cubic Sc₆Si₂C (No. 225) | PET-MAD-S 1.6 (machine-learned potential) | lowest optical-branch frequency at the BZ center (negative for an imaginary mode) 80.59 1/cm
monoclinic Sc₃SbSe₂ (No. 15) | PBEsol | lowest optical-branch frequency at the BZ center (negative for an imaginary mode) 68.21 1/cm
tetragonal MnCu₃Al₄ intermetallic (No. 123) | PBEsol | lowest optical-branch frequency at the BZ center (negative for an imaginary mode) 98.57 1/cm
tetragonal Mn₅FeCo₄ intermetallic (No. 123) | MEAM (force field) | lowest optical-branch frequency at the BZ center (negative for an imaginary mode) 78.85 1/cm
rhombohedral yttrium palladium boride (Y₂Pd₆B) (No. 166) | PBEsol | lowest optical-branch frequency at the BZ center (negative for an imaginary mode) 87.79 1/cm
monoclinic Ba₂SiO₂S₂ (No. 11) | PBEsol | lowest optical-branch frequency at the BZ center (negative for an imaginary mode) 53.08 1/cm
trigonal ruthenium bismuth oxide (Ru₂BiO₆) (No. 162) | MACE-MPA-0 (machine-learned potential) | lowest optical-branch frequency at the BZ center (negative for an imaginary mode) 85.52 1/cm
hexagonal HfZrAsP (No. 187) | PBEsol | lowest optical-branch frequency at the BZ center (negative for an imaginary mode) 90.26 1/cm